{"formula": "solid Fe(C8H14NO)2 (C8H14NO has SMILES CC([O-])=CC(C)=NC(C)C)", "case": "molecular crystal, space group Iba2, 4 formula units per primitive cell", "xc": "rev-vdW-DF2", "remark": "this method missed its lab check on differences between like compounds; this functional's sublimation energies depend on the pseudopotentials", "sublimation enthalpy at 298 K [kJ/mol]": 133.5}
{"formula": "clean anatase TiO2(101) surface", "case": "Si atom (in SiH2; bonded to 2 H, and to 2 O of the surface) of the adsorbed product of the step SiH3* → SiH2* + H* (earlier: SiH3(NiPr2) dissociates at its bond to NiPr2), 0.86 nm⁻² coverage", "xc": "r2SCAN on r2SCAN+rVV10 geometries", "remark": "the product may have lower forms", "Bader charge of Si (ground state) [e]": 2.94, "Bader charge of Si (with the core hole, counting its charge) [e]": 2.57, "adsorbate's gain of Bader electrons with the core hole (which overstates the charge transfer)": 0.43}
{"formula": "lone Ag adatom on bare wurtzite ZnO(10-10)", "xc": "rev-vdW-DF2", "remark": "the same calculation in r2SCAN+rVV10 missed its lab check on barriers", "hopping diffusion barrier in the easiest direction [eV]": 0.047, "hopping diffusion barrier in the second easiest direction [eV]": 0.321}
{"formula": "gaseous InMe(acac)", "case": "name: (acetylacetonato)(methyl)indium", "xc": "G0W0@ωB97X-D3(BJ)//ωB97X-D3(BJ)", "remark": "not checked against measurements", "binding energy of occupied level 7 (counted from the highest, with levels of like energy grouped) [eV]": 11.8, "binding energy of occupied level 8 (counted from the highest, with levels of like energy grouped) [eV]": 12.4, "binding energy of occupied level 9 (counted from the highest, with levels of like energy grouped) [eV]": 13.1, "binding energy of occupied level 10 (counted from the highest, with levels of like energy grouped) [eV]": 13.6, "binding energy of occupied level 11 (counted from the highest, with levels of like energy grouped) [eV]": 13.7, "binding energy of occupied level 12 (counted from the highest, with levels of like energy grouped) [eV]": 14.3}
{"formula": "diamond(111) with one C–H bond at each surface C atom", "case": "band of the torsion of CH3 bonded to N (mixed with the skeletal bend at Hf bonded to C and three N; Hf-N stretch of N bonded to two C and Hf; the lower in wavenumber of 2 such; one mode per cell) at the reacting site after the step C-H* + Hf(NMe2)4 → C-Hf(NMe2)3* + HNMe2, cell area 0.9 nm²", "xc": "DFT (PBEsol)", "remark": "not checked against measurements; the product may have lower forms; less sure, as it couples to atoms that were held; rough, from few k-points", "infrared intensity (per cell, summed over both in-plane directions) [km/mol]": 0.0}
{"formula": "single Ag atom adsorbed at an A-type, square-microfaceted step of Zr(0001)", "xc": "r2SCAN+rVV10", "remark": "this method missed its lab check on barriers; the slab's magnetism may be an artefact", "hopping barrier on the upper terrace [eV]": 0.082, "hopping barrier along the step's foot [eV]": 0.289, "barrier for descending the step by a hop, from its upper edge [eV]": 0.537, "Ehrlich-Schwoebel barrier by a hop (descent saddle less terrace saddle) [eV]": 0.589, "barrier for descending the step by exchange, from its upper edge [eV]": 0.512, "Ehrlich-Schwoebel barrier by exchange (descent saddle less terrace saddle) [eV]": 0.563}
{"formula": "hydroxylated α-cristobalite SiO2(101) (single silanols, 4.9 OH/nm²)", "case": "reaction Al-O-H* + GaMe3 → Al-O-GaMe2* + CH4 (next cycle's ligand exchange; following O-H* + AlMe3 → O-AlMe2* + CH4 and then O-AlMe2* + H2O → O-AlMe(OH)* + CH4 and then O-AlMe(OH)* + H2O → O-Al(OH)2* + CH4; the grafted Al is bonded to one O and one OH of the surface), 1.63 nm² supercell", "xc": "rev-vdW-DF2//r2SCAN+rVV10", "remark": "r2SCAN+rVV10 missed its lab check on barriers; the reference surface relaxed to a lower form; the starting fragment isn't quite the equation's", "activation barrier (from the adsorbed state) [eV]": 0.43, "transition-state energy (relative to the separated reactants) [eV]": -0.48, "reverse barrier (from the adsorbed products) [eV]": 1.58}
{"formula": "an As vacancy near the interface of Al2O3 on In0.5Ga0.5As(110)", "case": "7.1 Å into the In0.5Ga0.5As from interface 1, the upper (110) face of In0.5Ga0.5As against Al2O3, at a site bonded to 2 Ga + 2 In", "xc": "DFT (r2SCAN)", "remark": "one site in one model; one charge is only metastable; the same calculation in HSE06 missed its lab check", "transition level above valence band of In0.5Ga0.5As (+1/0) [eV]": 0.46, "transition level above valence band of In0.5Ga0.5As (+1/-1) [eV]": 0.35, "transition level above valence band of In0.5Ga0.5As (0/-1) [eV]": 0.25}
{"formula": "the reaction MoP(PF3)* → Mo(PF3)* + P* on Mo/N-terminated β-Mo2N(001)", "xc": "optB88-vdW//rev-vdW-DF2", "remark": "the same calculation in rev-vdW-DF2 missed its lab check; the saddle has no imaginary mode on a rigid slab; the barrier may be too low, as DFT didn't follow the whole path", "activation barrier from the adsorbed reactant [eV]": 0.87}
{"formula": "amorphous In-Ga oxide (In:Ga = 2:1)", "case": "Ga atom (bonded to 4 O at 1.81 to 1.95 Å), defect-free, quenched sample 3", "xc": "DFT (r2SCAN)", "remark": "such values missed their lab check; a learned potential made the glass", "quadrupole coupling C_Q of ⁷¹Ga [MHz]": -10.7, "field-gradient asymmetry η": 0.77}
{"formula": "monoclinic HfO2", "sg": "P21/c", "case": "Nb on Hf's site next to S on O's site, charge 0, spin 1/2, on the O site with 3 Hf at a mean 2.08 Å, about C1 symmetry, nucleus: Nb with 6 O at 2.09 to 2.23 Å and 1 S at 2.31 Å, part of the defect and with the most spin", "xc": "r2SCAN on HSE06 geometries", "net spin on the atom (in its Voronoi cell) [electrons]": 0.722}
{"formula": "cubic Y2O3", "sg": "Ia-3", "case": "Cu_{Y}, Y site, CN = 6 (O), d_avg = 2.28 Å, M = 2 μB (q = 0), 1 μB (q = -1), metastable at q = 0", "xc": "DD-r2SCAN", "remark": "the host also self-traps holes; from an extrapolated curve; such barriers missed their lab check, and real ones can be far lower", "classical capture barrier from the configuration-coordinate curves (hole capture at charge -1) [eV]": 0.14}
{"formula": "a-InGaO (In:Ga = 1:1)", "case": "O atom (bonded to 2 In and 1 Ga; 3.72 Å from the defect) at an O vacancy holding one H (charge -1; as H on metal; the missing O was bonded to 3 In and 1 Ga; nearest metals In at 1.6 Å, Ga at 1.7 Å, In at 2.4 Å, In at 2.4 Å and Ga at 3.6 Å)", "xc": "LAK on r2SCAN geometries", "remark": "such values missed their lab check; a learned potential made the glass; metals trap two of the electrons, and in HSE06 such forms are almost never as stable as charge +1", "quadrupole coupling C_Q of ¹⁷O [MHz]": 4.18}
{"formula": "aqueous cleavage of the Si-H bond of SiH(CH3)2-H (a cluster model of hydrogen-rich SiC or SiCO) by F⁻", "case": "3 extra explicit H2O, [etchant] = 1 M, associative pathway", "xc": "ωB97M-V/SMD//B3LYP-D4", "remark": "this method missed its lab check", "electronic energy of the reactant complex relative to the separated reactants [kJ/mol]": -19.8, "electronic energy of the first transition state relative to the separated reactants (Si-F forms) [kJ/mol]": 23.8, "electronic energy of the second transition state relative to the separated reactants (Si-H breaks) [kJ/mol]": 51.9, "electronic energy of the second intermediate relative to the separated reactants (with the bond broken and a new group on the center) [kJ/mol]": 44.3, "electronic energy of the third transition state relative to the separated reactants (H transfer) [kJ/mol]": 58.4, "electronic energy of the product complex relative to the separated reactants [kJ/mol]": -45.6}
{"formula": "amorphous InGaZnO_x (In/Ga/Zn molar ratio 2/1/3)", "case": "O atom (bonded to 1 In and 2 Ga; 3.72 Å from the defect) at interstitial H (charge -1; as a hydroxyl; nearest metals Ga at 2.3 Å, In at 2.7 Å, Zn at 2.7 Å, In at 2.9 Å and In at 3.0 Å)", "xc": "HSE06 on r2SCAN geometries", "remark": "such values missed their lab check; a learned potential made the glass; the structure isn't a minimum in HSE06; it may ionize in a larger cell; metals trap two of the electrons, and in HSE06 such forms are almost never as stable as charge +1", "quadrupole coupling C_Q of ¹⁷O [MHz]": 4.02}
{"formula": "layered hexagonal AlN alloyed with Zn and Zr (16.7% and 16.7% of the cation sublattice, respectively), flat layers imposed", "case": "in-plane cell vectors of the wurtzite phase's (0001) plane scaled by 0% biaxial strain, one special quasi-random Al32Zn8Zr8N48 cell", "xc": "r2SCAN+rVV10", "volume per cation site [Å³]": 20.85, "c/a ratio": 1.442, "mean in-plane stress (positive if tensile) [GPa]": -23.6}